Simulation summary

r2SCAN meta-GGA run on trigonal Ba4TiSn3Si12O36 in P312, No. 149 finished: EFG tensor eigenvalue V_zz for Ti = -0.022 ×10²¹ V/m², EFG asymmetry (Ti) = 0.00, magnitude of the Ti quadrupole coupling constant = 0.131 MHz, max. NQR freq. (Ti) = 0.028 MHz